formula & space group & system & method & remark & result \\
\hline
Fe at the coincidence interface of Cu(111) with β-Si3N4(0001) & - & most stable site, one solute atom per 0.50 nm², matched at 9:1 surface cells, rotated by 0°, Si3N4 strained by -0.3% and -0.3% & DFT-r2SCAN & an idealized interface, with no sites tried inside the Si3N4 & distance from the Fe solute to the nearest N atom 1.93 angstrom; distance from the Fe solute to the nearest Cu atom 2.47 angstrom; distance from the Fe solute to the nearest Si atom 2.47 angstrom; net atomic charge of the Fe solute (Bader) 0.55 e; μ$_{Hirshfeld}$(Fe solute) 2.88 μB; Voronoi volume of the Fe solute 12.2 Å³ \\
tungsten mononitride (WN) & Pm$\bar{3}$m & V_N–F complex, F next to 4 W and 8 N & DFT-r2SCAN & rough, from a coarse k-mesh & trace of the relaxation volume tensor 3.4 Å³ \\
SiBr$_{2}$Cl on tetragonal WSi$_{2}$(112) with Si termination & - & - & optB88-vdW//rev-vdW-DF2 & the same calculation in rev-vdW-DF2 missed its lab check & formation energy relative to HCl(g), SiH$_{4}$(g), HBr(g) and H$_{2}$(g) -3.74 eV \\
gaseous AuMe(PF3)⁺ & - & doublet, cation of: methyl(trifluorophosphine)gold & ωB97X-D3(BJ) & - & Au partial atomic charge (Hirshfeld) 0.42 e; Hirshfeld charge on the CH₃ ligand 0.23 e; Hirshfeld charge on the PF3 ligand 0.35 e; Hirshfeld atomic spin population of gold 0.31; spin population on the CH₃ ligand from Hirshfeld analysis 0.65; Hirshfeld spin population on the trifluorophosphine ligand 0.04 \\
single Cu atom on freestanding 1H-NbS$_{2}$ monolayer with an S divacancy formed by removing the top and bottom S atoms of one column & - & - & RPBE on rev-vdW-DF2 geometries & not checked against measurements & E$_{b}$ for penetration through the sheet, from the landing site 1.48 eV \\
a single Ru adatom on monolayer MoS2 under 1.5% of biaxial tension & - & - & r2SCAN+rVV10 & this method missed its lab check on metal adatoms & adsorption energy relative to the free atom (negative = bound) -2.928 eV \\
zinc-blende gallium phosphide & - & W$_{Ga}$ defect, in its lowest form at each charge & DD-r2SCAN & not checked against measurements & transition level ε(0/+) measured from the VBM 1.11 eV; pressure coefficient of ε(+1/0) − E$_{V}$ -14 meV/GPa; ∂(E$_{CBM}$ − ε(+1/0))/∂P -4 meV/GPa \\
reaction Ru(CH3)Cp(CO)2(g) + 16 O3(g) → Ru(s) + 6 CO2(g) + 2 CO(g) + 16 O2(g) + 4 H2O(g) & - & - & optB88-vdW//rev-vdW-DF2 & this method missed its lab check, putting depositions too far uphill & reaction energy from total electronic energies -53.79 eV; free energy of reaction, ΔG$_{r}$, at 200 °C and a partial pressure of 1 bar for each gas -61.11 eV; free energy of reaction, ΔG$_{r}$, at 300 °C and a partial pressure of 1 bar for each gas -62.68 eV; free energy of reaction, ΔG$_{r}$, at 400 °C and a partial pressure of 1 bar for each gas -64.21 eV \\
gallium- and antimony-doped TiO$_{2}$ anatase (4 Ga and 4 Sb in place of titanium in 8 formula units) & - & lowest arrangement found, stress-free, space group P2/c & r2SCAN+rVV10 & not checked against measurements & oxygen character of the valence-band-edge states 0.97; O contribution to the conduction band minimum 0.40; Sb contribution to the conduction band minimum 0.31; Ga contribution to the conduction band minimum 0.29 \\
gaseous GaF3(thf) & - & name: trifluoro(tetrahydrofuran)gallium & ωB97M-V//ωB97X-D3(BJ) & - & contribution of oxygen 2p atomic orbitals to the molecular orbital that loses an electron on vertical ionization 56 %; contribution of hydrogen 1s atomic orbitals to the molecular orbital that loses an electron on vertical ionization 21 %; contribution of carbon 2p atomic orbitals to the molecular orbital that loses an electron on vertical ionization 16 %; contribution of fluorine 2p atomic orbitals to the molecular orbital that loses an electron on vertical ionization 4 %; r$_{rms}$ (ionized orbital, vertical ionization) 1.6 angstrom \\
gas-phase reaction AlMe2(OEt) → AlMe2(OH) + C2H4 & - & - & transition-state theory on CCSD(T)//PBE0-D3(BJ) & not checked against measurements & log10(k∞/s⁻¹) at 200 °C -16.8; log10(k∞/s⁻¹) at 300 °C -11.5; log10(k∞/s⁻¹) at 400 °C -7.8 \\
clean RuAl(110) surface & - & surface Ru atom (bonded to H, 6 Al and 4 Ru; 0.1 Å above the adsorbate-free surface's top heavy atom; one of 2 alike) beside intact adsorbed SiMe3(NHSiMe3), coverage 1.00 per nm² & r2SCAN on r2SCAN+rVV10 geometries & at best metastable, as a reacted form is lower & ground-state QTAIM charge of Ru -1.72 e; QTAIM charge of Ru in the presence of the core hole, including the hole's charge -1.55 e; spread of initial-state Ru 3d5/2 binding-energy shifts over like sites (maximum minus minimum) 0.06 eV \\
diamond cubic silicon & Fd$\bar{3}$m & Ge$_{Si}$-Te$_{Si}$ complex, charge +2 & DFT-r2SCAN & such values missed their lab check; one k-point can split like atoms by about 0.3 eV; the frozen core may make Si's shifts 10 to 20% too large & mean initial-state Si 2p binding energy shift of 3 atoms at 3.0 Å from the defect centre, relative to the pristine crystal 0.70 eV; mean initial-state Si 2p binding energy shift of 3 atoms at 3.3 Å from the defect centre, relative to the pristine crystal 1.31 eV; mean initial-state Si 2p binding energy shift of 4 atoms at 4.0 Å from the defect centre, relative to the pristine crystal 0.54 eV; mean initial-state Si 2p binding energy shift of 2 atoms at 4.1 Å from the defect centre, relative to the pristine crystal 0.63 eV; mean initial-state Si 2p binding energy shift of 3 atoms at 4.8 Å from the defect centre, relative to the pristine crystal 0.45 eV; initial-state Si 2p core-level shift ΔE$_{B}$ with respect to the perfect crystal for the atom at 5.1 Å from the defect centre 0.61 eV \\
In-Ga-Zn oxide (amorphous, 2:1:1 metal atomic ratio) & - & Ga atom (neighbours O at 1.82, 1.88 and 1.88 Å; H at 1.63 Å; nearest metal Zn at 3.15 Å; 1.63 Å from the defect) at an O vacancy holding one H (charge -1; as H on metal; the missing O was bonded to 2 Ga and 1 Zn; nearest metals Ga at 1.7 Å, Ga at 1.9 Å, Zn at 2.4 Å, Ga at 2.6 Å and Ga at 3.7 Å) & HSE06 ΔSCF on r2SCAN geometries & not checked against measurements; a learned potential made the glass; the structure isn't a minimum in HSE06; metals trap two of the electrons, and in HSE06 such forms are almost never as stable as charge +1; without the cell's charged background, about 0.2 eV higher per unit of positive charge & Ga 2p BE shift vs. mean Ga BE of the defect-free film 0.30 eV \\
the aqueous cleavage of the Si-O bond of Si(OH)-O at a bridgehead of the cage Si(OSiH2O)3SiH (a cluster model of SiO2) by H3PO4 & - & 3 further explicit waters, etchant at 1 mol/L, associative path & r2SCAN-D4/SMD//B3LYP-D4 & this method missed its lab check; the change with temperature is unreliable & log10(k$_{Eyring}$/s⁻¹) per bond at 80 °C with 1 mol/L etchant 1.2; log10(k$_{Eyring}$/s⁻¹) per bond at 160 °C with 1 mol/L etchant 1.1 \\
gaseous In(O2CH) & - & name: (formato)indium & binary-encounter-Bethe (BEB) theory on Hartree-Fock orbitals with an ωB97M-V threshold & not checked against measurements & maximum total EI cross section 8.38 Å²; peak position of the electron-impact ionization cross section 89 eV \\